DFT results

- Y2MoO6 [P212121]: r2SCAN+U incompressibility 137 GPa
- IrAl15Bi8As8 [C2]: r2SCAN+rVV10 incompressibility 59 GPa
- YNi2In [Pmma]: r2SCAN incompressibility 99 GPa
- MnV3Ta2 [R-3m]: PBEsol incompressibility 231 GPa